First-principles data

Y3CuSiS7 in #173, Y-site vacancy (VY); r2SCAN with HSE06 band edges (remark: further charges may be stable); (3+/1+) level relative to the valence band maximum: 0.11 eV; (3+/1+) level's depth below the conduction band minimum: 2.64 eV; (2-/3-) level relative to the valence band maximum: 1.35 eV; (2-/3-) level's depth below the conduction band minimum: 1.40 eV
BaSrIrGe in #160; r2SCAN+rVV10; E_exfol: 39.6 meV/Å^2; energy of exfoliation: 159 meV atom⁻¹; N(EF) of the monolayer: 1.29 per eV per atom; work function difference ΔΦ between the two faces of the monolayer: 0.07 eV; layer height h from lowest to highest nucleus: 4.01 angstrom
Ba3SrTi4O12 in #107, (110) face, terminated by half a plane of O over Ba2Ti2O2, from the bulk band edges; DFT (r2SCAN); CBM depth below vacuum: 3.77 eV
AgAlSiSe4 in #82, Ti at the Al position (TiAl); r2SCAN+rVV10 with HSE06 band edges; (1+/0) level relative to the valence band maximum: 1.02 eV; (1+/0) level's depth below the conduction band minimum: 1.91 eV; (0/1-) level relative to the valence band maximum: 2.10 eV; (0/1-) level's depth below the conduction band minimum: 0.84 eV
BaZrN2 in #129; DFT (r2SCAN); distance to the convex hull: 0.0 meV atom⁻¹; E_coh per atom: 5.86 eV per atom; crystallographic density Dx: 5.83 g/cm3
Ba2ZnMoO6 in #225, F at the O position (FO), optimal growth conditions for forming the defect; r2SCAN with HSE06 band edges (remark: further charges may be stable); formation energy E_f of the defect with charge +1 for a Fermi level at the top of the valence band: -2.55 eV; formation energy E_f of the defect with charge 0 for a Fermi level at the top of the valence band: 0.36 eV
PbVO3Cl in Pnma; r2SCAN+rVV10; atomic volume: 15.6 Å³ per atom
SrIn2Se4 in #70, interstitial In (In_i); r2SCAN+rVV10 with HSE06 band edges (remark: further charges may be stable); (3+/1+) level relative to the valence band maximum: 0.36 eV; (3+/1+) level's depth below the conduction band minimum: 2.19 eV
polar orthorhombic HfO2 in #29, Mg at the Hf position (MgHf); hybrid DFT (HSE06) (remark: the host may rearrange around Mg_Hf(+1); the host may rearrange around Mg_Hf(0)); (1+/0) level relative to the valence band maximum: 0.76 eV; (1+/0) level's depth below the conduction band minimum: 5.32 eV
zincblende CdTe, cadmium divacancy (VCd–VCd); hybrid DFT (HSE06) (remark: v_Cd–v_Cd(0) can rearrange into a lower defect; the host may rearrange around v_Cd–v_Cd(0); v_Cd–v_Cd can rearrange into a lower defect); E_bind (energy released on pairing) for Fermi level at the valence band maximum: 1.07 eV; E_bind (energy released on pairing) for Fermi level in the middle of the gap: 0.21 eV; E_bind (energy released on pairing) for neutral pair from neutral constituents: 1.07 eV
KRe2O4F7 in P2/c; hybrid DFT (HSE06); theoretical Eg (monolayer): 5.09 eV
Ba2BN2F in #62, N on the F site (NF), optimal growth conditions for forming the defect; r2SCAN with HSE06 band edges; formation energy with the Fermi level at midgap: 2.50 eV
MgCd4Te5 in #119, interstitial Te (Te_i); r2SCAN+rVV10 with HSE06 band edges; number of unpaired spins in charge state +2: 0.00; number of unpaired spins in charge state +1: 1; number of unpaired spins in charge state 0: 0.00
KBePO4 in Pna21, Ba on K's site, in the growth that favours it most; r2SCAN with HSE06 band edges (remark: further charges may be stable); formation energy E_f of the defect with charge +1 for a Fermi level at the top of the valence band: -3.43 eV; formation energy E_f of the defect with charge -1 for a Fermi level at the top of the valence band: 10.14 eV
CrGeOS in #38; r2SCAN+rVV10; E_exfol: 32.0 meV/Å^2; energy of exfoliation: 68 meV atom⁻¹; N(EF) of the monolayer: 0.25 per eV per atom; work function difference ΔΦ between the two faces of the monolayer: 1.77 eV; layer height h from lowest to highest nucleus: 4.36 angstrom
benitoite-type BaTiSi3O9, Si/Ti site exchange, charge: 0; DFT (r2SCAN); formation energy of a close antisite pair: 1.42 eV
C5H6O6U in #14, (011) face, terminated by O over half a plane of O and H, from the bulk band edges; hybrid DFT (HSE06); IP: 8.79 eV
4H-SiC in #186, O–P complex (O_i–P_C); hybrid DFT (HSE06) (remark: P_C–O_i(+1) is lower with its parts further apart; shallow levels aren't counted); upper limit of the stable charge-state range: 1 e
Zn2TeSe in P3m1, (11-20) surface, ending in Zn2TeSe over Zn2TeSe, from the bulk band edges; hybrid DFT (HSE06); CBM depth below vacuum: 4.01 eV
monoclinic YNbO4, Nb on the Y site (NbY); hybrid DFT (HSE06); (2+/1+) level relative to the valence band maximum: 3.03 eV; (2+/1+) level's depth below the conduction band minimum: 2.21 eV; (1+/0) level relative to the valence band maximum: 4.09 eV; (1+/0) level's depth below the conduction band minimum: 1.15 eV; (0/1-) level relative to the valence band maximum: 4.49 eV; (0/1-) level's depth below the conduction band minimum: 0.75 eV
LaZnIn5 in P4/mmm, (112) surface, ending in 2 In over LaZnIn; DFT (r2SCAN); electron work function: 3.83 eV
wurtzite ZnO, diffusion of interstitial Na, charge state +1; hybrid DFT (HSE06); barrier to migration along the (0 0 1) plane: 0.97 eV
SrCa3Hf4O12 in #6, N at the O position (NO), 2c lattice site at (0.69, 0.31, 0.66) in reduced coordinates; DD-RSH-CAM (remark: further charges may be stable); (3+/2+) level relative to the valence band maximum: 2.50 eV; (3+/2+) level's depth below the conduction band minimum: 5.01 eV; (2+/1+) level relative to the valence band maximum: 2.57 eV; (2+/1+) level's depth below the conduction band minimum: 4.94 eV; (1+/0) level relative to the valence band maximum: 2.86 eV; (1+/0) level's depth below the conduction band minimum: 4.65 eV
Y4Se2S in R-3m, (0001) surface, ending in Y over Se; r2SCAN+rVV10; electron work function: 3.55 eV